- hexagonal GST-124 in No. 166: r2SCAN+rVV10 vibrational contribution to the free energy at 50 K 15 meV atom⁻¹, vibrational contribution to the free energy at 100 K 7 meV atom⁻¹, vibrational contribution to the free energy at 200 K -25 meV atom⁻¹, vibrational contribution to the free energy at 298 K -69 meV atom⁻¹, vibrational contribution to the free energy at 600 K -247 meV atom⁻¹, vibrational contribution to the free energy at 1000 K -545 meV atom⁻¹
- triclinic In₄Sn₃O₁₂ in No. 1: hybrid DFT (HSE06) optical permittivity ε_opt 4.15, index of refraction (n) 2.04, Δn 0.006, sub-bandgap reflectance 0.117, optical polarizability 28.3 Å³ per formula unit
- Sr2Cu2S3 in C2/m: DFT (r2SCAN) strontium phonon band centre 120 cm-1, copper phonon band centre 115 cm-1, sulfur phonon band centre 228 cm-1
- hexagonal niobium monophosphide in No. 187: DFT (r2SCAN) Nb RMS displacement per axis at 298 K 0.051 angstrom, P RMS displacement per axis at 298 K 0.060 angstrom
- cubic RhPSe in No. 198: DFT (r2SCAN) static dielectric constant κ 20
- monoclinic LaY₂N₃ in No. 12, negative charge carriers (e⁻): HSE06 + spin-orbit coupling thermoelectric power at 900 K and a carrier density of 1e+18 cm⁻³ -567 μV K⁻¹, thermoelectric power at 900 K and a carrier density of 1e+19 cm⁻³ -395 μV K⁻¹, thermoelectric power at 900 K and a carrier density of 1e+20 cm⁻³ -206 μV K⁻¹, thermoelectric power at 900 K and a carrier density of 1e+21 cm⁻³ -65 μV K⁻¹
- colquiriite-type LiCaCrF₆: r2SCAN+U (remark: without LO-TO splitting) highest-frequency Γ mode without LO–TO splitting 639 cm-1
- α″-Fe₈N: DFT (r2SCAN) Fe c-axis RMS displacement at 298 K 0.069 angstrom, square root of the mean-square displacement (MSD) of Fe along an axis normal to c at 298 K 0.063 angstrom, N c-axis RMS displacement at 298 K 0.062 angstrom, square root of the mean-square displacement (MSD) of N along an axis normal to c at 298 K 0.069 angstrom
- tetragonal Al₂TeS₂ in No. 109: r2SCAN+rVV10 and r2SCAN largest longitudinal piezoelectric stress constant 0.12 C m⁻², highest longitudinal piezoelectric charge constant d 3.4 pC/N, maximum shear piezoelectric charge constant 5.4 pC/N, magnitude of dh 1.4 pC/N, largest longitudinal open-circuit electric field per unit uniaxial stress 56.8 mV m/N, largest electromechanical coupling k_t² 0.4 %
- tetragonal EuPtGe₃ in No. 107: DFT (r2SCAN) Eu c-axis RMS displacement at 298 K 0.096 angstrom, square root of the mean-square displacement (MSD) of Eu along an axis normal to c at 298 K 0.102 angstrom, Pt c-axis RMS displacement at 298 K 0.078 angstrom, square root of the mean-square displacement (MSD) of Pt along an axis normal to c at 298 K 0.081 angstrom, Ge c-axis RMS displacement at 298 K 0.087 angstrom, square root of the mean-square displacement (MSD) of Ge along an axis normal to c at 298 K 0.094 angstrom
- t-barium tin tetrafluoride, p-type carriers: r2SCAN + spin-orbit coupling thermoelectric power at 900 K and a carrier density of 1e+18 cm⁻³ 820 μV K⁻¹, thermoelectric power at 900 K and a carrier density of 1e+19 cm⁻³ 621 μV K⁻¹, thermoelectric power at 900 K and a carrier density of 1e+20 cm⁻³ 423 μV K⁻¹, thermoelectric power at 900 K and a carrier density of 1e+21 cm⁻³ 223 μV K⁻¹
- cubic antiperovskite Ca₃BiN: DFT (r2SCAN) largest phonon frequency in the Brillouin zone 462 cm-1, ωLO,max at Γ 408 cm-1, mean phonon frequency 195 cm-1, Debye temperature from the mean phonon frequency 374 K, maximum phonon gap width Δω_max 0 cm-1, zero-point energy 36.3 meV atom⁻¹
- MgSnF6 in R-3: DFT (r2SCAN) shortest Sn–F bond length 1.97 angstrom, shortest Mg–F bond length 1.98 angstrom
- rhombohedral silver hexafluoroarsenate(V) in No. 148: DFT (r2SCAN) vibrational contribution to the free energy at 50 K 56 meV atom⁻¹, vibrational contribution to the free energy at 100 K 51 meV atom⁻¹, vibrational contribution to the free energy at 200 K 33 meV atom⁻¹, vibrational contribution to the free energy at 298 K 7 meV atom⁻¹, vibrational contribution to the free energy at 600 K -109 meV atom⁻¹, vibrational contribution to the free energy at 1000 K -320 meV atom⁻¹
- tetragonal Sr₂Ca₂BiSbO in No. 107: DFT (r2SCAN) powder d_eff 1.44 pm/V, maximum SHG coefficient d for parallel pump and harmonic polarizations 2.94 pm/V, Miller's delta 0.004 pm/V
- SrCaMgAsP in Cmc21, at 300 K: r2SCAN+rVV10 median heat-carrier MFP 34 nm, thermal-conductivity-weighted median phonon group velocity 2.7 km s⁻¹, median phonon lifetime (heat-carrying modes) 12 ps
- tetragonal NiScON in No. 123, T = 300 K: DFT (r2SCAN) κL along a in a single 100 nm grain 10 W/(m K), κL along b in a single 100 nm grain 10 W/(m K), phonon thermal conductivity in the c direction inside one 100 nm grain 8.6 W/(m K)
- tetragonal ordered AlSb₀.₅P₀.₅ in No. 122: r2SCAN+rVV10 and r2SCAN position of the strongest Raman peak 324 cm-1, area % of the strongest Raman peak 61, Raman efficiency dS/dΩ of the most intense line 2800 ×10⁻⁹ per cm per sr, total Raman scattering efficiency 4600 ×10⁻⁹ per cm per sr, average electronic dielectric constant 9.05
- tetragonal Na₅Tm₄Si₄O₁₆F in No. 82: DFT (r2SCAN) cv at 298 K 0.467 kJ/(kg K)
- Ni2In-type SrF2 in P63/mmc, electrons: r2SCAN + spin-orbit coupling thermoelectric power at 600 K and a carrier density of 1e+18 cm⁻³ -503 μV K⁻¹, thermoelectric power at 600 K and a carrier density of 1e+19 cm⁻³ -308 μV K⁻¹, thermoelectric power at 600 K and a carrier density of 1e+20 cm⁻³ -131 μV K⁻¹
- ZnIn2GeN4 in I-42m: DFT (r2SCAN) (remark: signs depend on the cell's orientation) second harmonic generation (SHG) coefficient d14 5.99 pm/V
- tetragonal dinickel boride in No. 140, T = 600 K: DFT (r2SCAN) (remark: metallic, and in good metals electrons carry most of the heat; by r2SCAN, their part is 90 W/(m K) at 300 K; the lattice part leaves out scattering by electrons, so may be too high) a-axis lattice thermal conductivity 6.4 W/(m K), lattice thermal conductivity κl in the b direction 6.4 W/(m K), κL along c 6.8 W/(m K)
- trigonal LaInTeO₆ in No. 149: DFT (r2SCAN) (remark: signs depend on the cell's orientation) ionic Pockels tensor component r22^ion 1.30 pm/V, ionic Pockels tensor component r41^ion 0.47 pm/V
- orthorhombic CsNaSi₂O₅ in No. 33: DFT (r2SCAN) calculated electronic band gap Eg in the nonpolar reference state 5.33 eV
- Ba2ZrGeO6 in Fm-3m, electrons: r2SCAN + spin-orbit coupling thermoelectric power at 300 K and a carrier density of 1e+18 cm⁻³ -503 μV K⁻¹, thermoelectric power at 300 K and a carrier density of 1e+19 cm⁻³ -310 μV K⁻¹, thermoelectric power at 300 K and a carrier density of 1e+20 cm⁻³ -154 μV K⁻¹, thermoelectric power at 300 K and a carrier density of 1e+21 cm⁻³ -70 μV K⁻¹
- tetragonal strontium tungsten oxide in No. 125: DFT (r2SCAN) shortest W–O bond length 1.79 angstrom, shortest Sr–O bond length 2.60 angstrom
- FeV2O4 in I41/a: r2SCAN+U largest phonon frequency in the Brillouin zone 668 cm-1, mean phonon frequency 364 cm-1, Debye temperature from the mean phonon frequency 698 K, maximum phonon gap width Δω_max 0 cm-1, zero-point energy 67.7 meV atom⁻¹, cv at 298 K 0.600 kJ/(kg K)
- orthorhombic potassium chlorate(VII) in No. 62: DFT (r2SCAN) average on-site IFC (K) 32 N/m, average on-site IFC (Cl) 1334 N/m, average on-site IFC (O) 348 N/m
- tetragonal KNa₂CuO₂ in No. 107: DFT (r2SCAN) largest phonon frequency in the Brillouin zone 712 cm-1, ωLO,max at Γ 712 cm-1, mean phonon frequency 232 cm-1, Debye temperature from the mean phonon frequency 445 K, maximum phonon gap width Δω_max 188 cm-1, zero-point energy 43.1 meV atom⁻¹
- triclinic MgAl₂VO₆ in No. 1, T = 600 K: r2SCAN+U lattice thermal conductivity κL 6.2 W/(m K), lattice contribution to thermal conductivity in the isotopically pure limit 6.2 W/(m K), lattice thermal conductivity at a grain size of 100 nm 5.0 W/(m K), lattice thermal diffusivity αL 1.5 mm²/s, constant-volume volumetric heat capacity ρc_v 4.06 MJ/(m³ K), specific-heat-weighted anharmonic phonon linewidth in percent of frequency 3.4
- HfNi3 in R-3m, holes: r2SCAN + spin-orbit coupling (remark: The undoped crystal's own electrons and holes change the coefficient by 10 μV/K or more up to 10²¹ per cm³ at 300 K, up to 10²¹ at 600 K and up to 10²¹ at 900 K, and the second set's often at heavier doping and lower temperature too. Those values, of which some even have their sign reversed, hang on the overlap, and on giving electrons and holes the same relaxation time. HSE06 gives these bands no gap) thermoelectric power at 300 K and a carrier density of 1e+18 cm⁻³ -18 μV K⁻¹, thermoelectric power at 300 K and a carrier density of 1e+19 cm⁻³ -18 μV K⁻¹, thermoelectric power at 300 K and a carrier density of 1e+20 cm⁻³ -18 μV K⁻¹, thermoelectric power at 300 K and a carrier density of 1e+21 cm⁻³ -2 μV K⁻¹
- Sr2FeTaO6 in P21/c, at 300 K: r2SCAN+U phonon frequency below which 50% of the heat is carried 93 cm-1, phonon frequency below which 90% of the heat is carried 336 cm-1